Calculated properties

With ωB97M-V//ωB97X-D3(BJ), we obtain for gaseous Ir(O)H2 (name: dihydridooxoiridium) a Ir 5d share of the orbital emptied by vertical ionization of 63 %, a O 2p share of the orbital emptied by vertical ionization of 26 %, a H 1s share of the orbital emptied by vertical ionization of 9 % and a root-mean-square radius of the orbital emptied by vertical ionization of 1.4 Å.
With r2SCAN ΔSCF, we obtain for a Ga atom (neighbours O at 1.88, 1.91, 1.97, 2.00 and 2.15 Å; nearest metal Zn at 2.89 Å) in amorphous In-Ga-Zn oxide (In:Ga:Zn = 1:1:2) (defect-free, quenched sample 3) (remark: not checked against measurements; a learned potential made the glass) a core-level Ga 2p binding-energy shift (relative to its element's mean in the defect-free film) of 0.42 eV.
With a collision-limit estimate on r2SCAN-D4//PBE0-D3(BJ), we obtain for the gas-phase reaction Sc(OiPr)3 → Sc(OiPr)2 + OiPr (remark: not checked against measurements) a log10 of an upper bound on the high-pressure rate constant in s⁻¹ (200 °C) of -31.9, a log10 of an upper bound on the high-pressure rate constant in s⁻¹ (300 °C) of -23.0 and a log10 of an upper bound on the high-pressure rate constant in s⁻¹ (400 °C) of -16.7.
With r2SCAN on HSE06 geometries, we obtain for a Si substitutional on Hf paired with an O vacancy (Si_Hf–V_O) in m-HfO₂ (charge -1, spin 1/2, on the O site with 3 Hf at a mean 2.08 Å, about C1 symmetry, nucleus: Hf with 6 O at 2.02 to 2.27 Å and 1 Si at 2.75 Å, 2.75 Å from the atom with the most spin) a net spin on the atom (in its Voronoi cell) of 0.143 electrons.
Calculations on an As vacancy (V_As) in As1 Ga1 (charge 0, spin 1/2, about Cs symmetry, nucleus: Ga with 3 As at 2.48 to 2.49 Å, with the most spin) with r2SCAN on HSE06 geometries (remark: this charge is never the stable one) yield a net spin on the atom (in its Voronoi cell) of 0.397 electrons.
Calculations on the reaction O-H* + Hf(OtBu)4 → O-Hf(OtBu)3* + tBuOH (Hf(OtBu)4 = tetrakis(tert-butoxo)hafnium) at a full inhibitor layer of butylphosphonic acid (bound by BuPO3H2 + OH* → PC4H10O3* + H2O; 3.4 per nm²) on amorphous SiO₂ with 4.1×10¹⁴ OH/cm² (1.45 nm² supercell) with HSE06-D3(BJ)//r2SCAN+rVV10 (remark: not checked against measurements; crowded by its periodic images; from a constrained structure, not a true saddle; one patch of a glass that a learned potential made; other bonds change too; the slab has a lower form) yield an activation barrier (from the adsorbed state) of 7.51 eV.
Calculations on a C atom (bonded to 3 H and Hf; one of 2 alike) of intact adsorbed HfCp2Me2 on bare Ru(0001) (coverage 0.99 per nm²) with r2SCAN on r2SCAN+rVV10 geometries (remark: at best metastable, as a reacted form is lower; the hole is probably overscreened in this small cell; a charge-transfer final state, so the main line may lie higher) yield a Bader charge of C (with the core hole, counting its charge) of -1.22 e and an adsorbate's gain of Bader electrons with the core hole (which overstates the charge transfer) of 0.70.
Calculations on the gas-phase dissociative ionization e⁻ + AsHMe2 → AsMe2 + H⁺ + 2 e⁻ with PBE0-D3(BJ)//ωB97X-D3(BJ) (remark: not checked against measurements) yield a thermochemical threshold energy at 0 K of 16.59 eV.
Calculations on an Al atom (bonded to 6 O at 1.86 to 2.12 Å; 3.4 Å into the amorphous Al2O3 from the electrode's outer plane) in a stack of Pt/a-Al₂O₃/Pt junction with (111)-oriented electrodes with LAK ΔSCF on r2SCAN geometries (remark: atoms' shifts narrowly missed their lab check; one small model of the interface; the shift's zero is unsure by a few tenths of an eV; the frozen core made Al's shifts 12% off in test molecules) yield a core-level Al 2p binding-energy shift (relative to the mean line 3 to 5.5 Å from the metal in the amorphous Al2O3) of 0.36 eV.
Calculations on an O atom (bonded to 2 In, 1 Ga and 1 Zn; 3.54 Å from the defect) at interstitial H (charge -1; as a hydroxyl; nearest metals Zn at 2.5 Å, Zn at 2.5 Å, Ga at 2.7 Å, In at 2.9 Å and Ga at 3.0 Å) in a-InGaZnO₄ with HSE06 on r2SCAN geometries (remark: such values missed their lab check; a learned potential made the glass; it may ionize in a larger cell; metals trap two of the electrons, and in HSE06 such forms are almost never as stable as charge +1) yield a quadrupole coupling C_Q of ¹⁷O of 1.75 MHz.
With rev-vdW-DF2, we obtain for Al(CH₃)/Co(0001) (surface cell area 0.85 nm²) a work function (1.2 per nm²) of 4.76 eV, a mean Bader charge per adsorbate (1.2 per nm²) of 0.98 e, a work function (3.5 per nm²) of 4.48 eV, a mean Bader charge per adsorbate (3.5 per nm²) of 1.02 e, a work function (4.7 per nm²) of 4.49 eV and a mean Bader charge per adsorbate (4.7 per nm²) of 1.04 e.
Calculations on the Langmuir–Hinshelwood step cyclo[CCHCHCHCH](a) + O(a) → cyclo[CCCHCHCH](a) + OH(a) over Mo(111) with harmonic transition-state theory on RPBE//rev-vdW-DF2 yield a log10 of the forward rate constant in s⁻¹ (200 °C, per site at unit coverages) of 3.5, a log10 of the forward rate constant in s⁻¹ (300 °C, per site at unit coverages) of 5.2, a log10 of the forward rate constant in s⁻¹ (400 °C, per site at unit coverages) of 6.3 and a log10 of the backward rate constant in s⁻¹ (300 °C, per site at unit coverages) of 3.4.
Calculations on the decomposition of surface-bound CH₃CH₂OH to surface-bound CH₃CHOH and hydrogen adatom on W(110) with harmonic transition-state theory on rev-vdW-DF2 (remark: this method missed its lab check on barriers) yield a log10 of the forward rate constant in s⁻¹ (200 °C) of 6.6, a log10 of the forward rate constant in s⁻¹ (300 °C) of 7.6, a log10 of the forward rate constant in s⁻¹ (400 °C) of 8.3, a log10 of the backward rate constant in s⁻¹ (300 °C, per site at unit coverages) of 2.8 and a log10 of the reaction probability per collision from the gas (300 °C) of -0.8.
Calculations on a neutral Sr atom interacting with a neutral Y atom in vacuum (lab energies for Y on stationary Sr, classical scattering off the repulsive wall of the lowest electronic state found) with scalar-relativistic r2SCAN (remark: not checked against measurements) yield a nuclear stopping cross section (at 201 eV) of 520 eV Å², a nuclear stopping cross section (at 604 eV) of 947 eV Å², a nuclear stopping cross section (at 2015 eV) of 1630 eV Å² and a nuclear stopping cross section (at 6044 eV) of 2540 eV Å².
With RPBE on r2SCAN+rVV10 geometries, we obtain for an MFM capacitor at 0 V (ferroelectric: tetragonal P4mm BaTiO₃ (001), both electrodes: Pt (001)) (21 cation planes thick, ending in BaO, fcc Pt strained to fit the film, abrupt single-domain model) (remark: the same calculation in r2SCAN+rVV10 missed its lab check; includes any change in the interface's bonding) a change in the electron barrier on polarization switching (pointing away from the electrode minus toward it) of -0.40 eV.
With HSE06 on r2SCAN geometries, we obtain for a Zn atom (bonded to 4 O; 3.82 Å from the defect) at an O vacancy (charge 0; the missing O was bonded to 4 Zn; nearest metals Zn at 1.5 Å, Zn at 1.8 Å, Zn at 1.9 Å, Zn at 3.2 Å and Zn at 3.3 Å) in amorphous In-Ga-Zn-O (In:Ga:Zn = 1:1:4) (remark: such values missed their lab check; a learned potential made the glass) a quadrupole coupling C_Q of ⁶⁷Zn of 23.1 MHz.
Calculations on the etch step *AlCl2 + *Cl → AlCl3(g) (the Al is an adatom, and takes Cl from the terrace) on NiAl(110) bearing 1.1 Cl per nm² on the terrace (0.92 nm² surface cell) with r2SCAN+rVV10 (remark: not checked against measurements) yield a reaction energy (to the separated products) of 1.72 eV, a reaction energy (to the adsorbed products, before desorption) of 0.14 eV, a desorption energy of the gaseous product of 1.58 eV, a reaction energy (to the adsorbed product in its lowest form found) of -0.10 eV and a desorption energy of the gaseous product (from its lowest adsorbed form found) of 1.82 eV.
Calculations on a neutral Br atom interacting with a neutral Ba atom in vacuum (lowest state found, V(r)/(Z_1Z_2e²/4πε_0r)) with scalar-relativistic r2SCAN (remark: not checked against measurements) yield a screening function (1.3 Å apart) of 0.00371, a screening function (1.4 Å apart) of 0.00279, a screening function (1.5 Å apart) of 0.00207, a screening function (1.6 Å apart) of 0.00150, a screening function (1.8 Å apart) of 0.000698 and a screening function (2 Å apart) of 0.000203.
With r2SCAN-D4//ωB97X-D3(BJ), we obtain for the gas-phase dissociative ionization e⁻ + SnCl3(NMe2) → SnCl2(NMe2)⁺ + Cl + 2 e⁻ (remark: not checked against measurements) a thermochemical threshold energy at 0 K of 11.24 eV.
Calculations on Bi-doped Si₃Ge (P-4m2, 2.08% of Ge sites substituted, 2.5×10²⁰ cm⁻³) (ordered alloy supercell, periodic charge-neutral doping, pristine r2SCAN lattice constants, SOC not included) with LAK on r2SCAN geometries (remark: the same calculation in HSE06 missed its lab check) yield a theoretical change in the band gap on doping (between the host-like band edges) of -0.096 eV.
With hybrid DFT (HSE06), we obtain for a C substitutional on Si paired with a N vacancy (C_Si–V_N) in β-Si₃N₄ (charge 0, spin 1/2, on the N site with 3 Si at a mean 1.73 Å, about Cs symmetry, nucleus: Si with 3 N at 1.76 to 1.79 Å, 3.34 Å from the atom with the most spin) (remark: the isotropic part lacks core polarization) a principal ²⁹Si hyperfine value (smallest in size) of -18.4 MHz, a principal ²⁹Si hyperfine value (middle in size) of -18.5 MHz and a principal ²⁹Si hyperfine value (largest in size) of -22.8 MHz.
With PBEsol (partly with r2SCAN force constants) + T-matrix and Boltzmann transport, we obtain for Mg on Al's site in alpha-Al2O3 [R-3c] (charge -1, no free-carrier scattering, 1e20 defects/cm³, averaged over directions) (remark: the same calculation in r2SCAN missed its lab check on dopants that give free carriers; the defect's scattering is probably a little low) a lattice thermal conductivity at 300 K (with only the defect's force-constant change) of 35.0 W/(m K).
Calculations on SiBr4 adsorbed on Si-terminated ZrSi2(021) (axes c < a < b) with rev-vdW-DF2 (remark: this method missed its lab check on binding energies) yield a harmonic free energy of adsorption at 10 Pa (200 °C) of 0.78 eV, a harmonic free energy of adsorption at 10 Pa (300 °C) of 1.03 eV and a harmonic free energy of adsorption at 10 Pa (400 °C) of 1.28 eV.
With rev-vdW-DF2, we obtain for the reaction 1/2 IrSi(s) + Ir(C2H4)2Cp(g) → 1/2 Ir3Si(s) + 23/4 C(s) + 13/4 CH4(g) (remark: this method missed its lab check, putting depositions too far uphill) an electronic reaction energy of -5.18 eV, a reaction free energy with each gas at 1 bar (200 °C) of -6.49 eV, a reaction free energy with each gas at 1 bar (300 °C) of -6.73 eV and a reaction free energy with each gas at 1 bar (400 °C) of -6.96 eV.
Calculations on polar orthorhombic Hf₀.₅Zr₀.₅O₂ (space group Pca2_1) with 3.12% of the cations replaced by Gd and 3.12% by Ta (zero external stress, one special quasi-random Hf₁₅Zr₁₅GdTaO₆₄ cell, domain-wall-free switching with interchange of the spacer and polar layers) with r2SCAN+rVV10 (remark: not checked against measurements) yield an energy of the reversed state relative to the start, with the dopants left in place of -0.2 meV per formula unit and a spontaneous polarization (half the charge switched along c) of 53.5 μC/cm².
With r2SCAN with HSE06 band edges + a polaron self-interaction correction, we obtain for a vanadium substitutional on Si in 3C-SiC [F4̄3m] (remark: this method missed its lab check on levels) a zero phonon line (hole capture at charge 0) of 1.40 eV, a relaxation energy (hole capture at charge 0) of 0.27 eV, a mean phonon energy (hole capture at charge 0) of 90 meV, a lower bound on the Huang Rhys factor (hole capture at charge 0) of 3.0, a classical barrier to nonradiative capture (hole capture at charge 0) of 1.19 eV and an emission width at 300 K (hole capture at charge 0) of 0.38 eV.
Calculations on an O atom (bonded to 1 In and 2 Zn; 2.59 Å from the defect) at interstitial H (charge -1; as H on metal; nearest metals Zn at 1.7 Å, Zn at 1.8 Å, In at 2.1 Å, Zn at 3.1 Å and Zn at 3.7 Å) in amorphous indium zinc oxide with an atomic In:Zn ratio of 1:2 with HSE06 on r2SCAN geometries (remark: such values missed their lab check; a learned potential made the glass; usually not the lowest form at this charge; the sign means little, as η is near 1) yield a quadrupole coupling C_Q of ¹⁷O of -4.80 MHz.
Calculations on gaseous MoCl2(NCMe) (name: (acetonitrile)dichloromolybdenum) with ωB97M-V//ωB97X-D3(BJ) (remark: not checked against measurements) yield a vertical ionization energy of 8.49 eV, an adiabatic ionization energy (the cation is rearranged) of 7.39 eV and a vertical electron affinity of 1.33 eV.
With optB88-vdW//rev-vdW-DF2, we obtain for Sc(Me-amd)Cp2 adsorbed on Al/Sc-terminated Al3Sc(111) (Me-amd: N,N'-dimethylacetamidinate) (remark: the same calculation in rev-vdW-DF2 missed its lab check) an adsorption energy (negative if bound) of -1.32 eV and a formation energy (against Sc(s), CH4(g), NH3(g) and H2(g)) of 10.84 eV.
Calculations on one impact of a neutral 50 eV Ar atom on F-terminated Si(100)-(2×1) (one F per dimer atom) (incident along the normal, on a line that passes 1.31 Å from Si 2.5 Å below the top and 0.63 Å from Si 3.9 Å below the top, slab at 0 K, depths below the host's highest atom, negative above it) with r2SCAN molecular dynamics (remark: one trajectory, not a mean) yield a kinetic energy of the projectile (at 0.8 fs) of 50.02 eV, a kinetic energy of the projectile (at 5 fs) of 49.94 eV, a kinetic energy of the projectile (at 9.2 fs) of 49.55 eV, a kinetic energy of the projectile (at 13.4 fs) of 48.71 eV, a kinetic energy of the projectile (at 17.7 fs) of 48.29 eV and a kinetic energy of the projectile (at 21.9 fs) of 48.36 eV.
With rev-vdW-DF2//PBE0-D3(BJ), we obtain for the gas-phase reaction RuH2(PF3)4 → RuH2(PF3)3 + PF3 (remark: the same calculation in ωB97M-V missed its lab check) a reaction enthalpy at 298 K of 169.6 kJ/mol.
With rev-vdW-DF2, we obtain for the elementary step CH₃CN* + * → CH₂CN* + H* on CoSi₂(111) with Si termination (remark: not checked against measurements) a reaction energy (each species adsorbed separately) of 0.53 eV.